Simulation summary

Formula, Space group, Case, Theory, Valence band maximum below the vacuum level [eV]
RuSe2, C2/m, "sheet, 2 layers", DFT (LDA), 5.05